| crystal | space group | case | functional | remark | result |
|---|---|---|---|---|---|
| Sc2SiS | I4_1/amd | temperature: 300, mass of: S, mass: 80.0 | Boltzmann equation in the hybrid HSE06, with S's mass set to 80 | without scattering by electrons; metallic, and in good metals electrons carry most of the heat; the lattice part leaves out scattering by electrons, so may be too high | mean lattice thermal conductivity at 300 K by the Boltzmann equation in HSE06, with one element's mass changed 22.58 W/(m K); lattice thermal conductivity in its best direction at 300 K by the Boltzmann equation in HSE06, with one element's mass changed 25.45 W/(m K); lattice thermal conductivity in its worst direction at 300 K by the Boltzmann equation in HSE06, with one element's mass changed 16.85 W/(m K); ratio of the best direction's lattice thermal conductivity to the worst's at 300 K by the Boltzmann equation in HSE06, with one element's mass changed 1.51; mean lattice thermal conductivity with one isotope of each element at 300 K by the Boltzmann equation in HSE06, with one element's mass changed 23.12 W/(m K); lattice thermal conductivity along a at 300 K by the Boltzmann equation in HSE06, with one element's mass changed 25.45 W/(m K) |
| Sb4O5Cl2(100) | P2_1/c | - | r2SCAN+rVV10 | - | surface energy 0.27 J/m² |
| Cu2CdGeSe2S2 | Pmn2_1 | - | HSE06 hybrid DFT | - | calculated band gap 1.19 eV |
| Ti2NbBi | P4_2/mmc | wavelength: 633, thickness: 10 | DFT (PBEsol) | - | mean absorption of a small sphere in water from 400 to 700 nm 12.9 μm² per μm³; mean absorption of a small sphere in water from 700 to 1350 nm 4.62 μm² per μm³; mean ε2 of the transitions between bands from 800 to 2500 nm 38.3 |
| Cu2InAlSe2S2 | P1 | - | HSEsol | - | calculated least direct gap 1.77 eV; density 4.87 g/cm³; energy above competing phases 39 meV/atom |
| orthorhombic DyInO3 | - | - | HSE06 hybrid DFT | 4f levels left out | calculated band gap 4.30 eV |
| La2Cu2Sn(041) | Cmmm | - | r2SCAN meta-GGA | - | surface energy 0.81 J/m² |
| hexagonal YGaO3 | P6_3cm | - | r2SCAN meta-GGA | - | density-of-states mass of the electrons 0.41 mₑ; density-of-states mass of the holes 13.33 mₑ; electrons' least distance to the next band, among the states near their edge 0.94 eV; electron mass in the lightest direction 0.39 mₑ; electron mass in the heaviest direction 0.46 mₑ; distance from the electrons' edge to the other spin's 0.00 eV |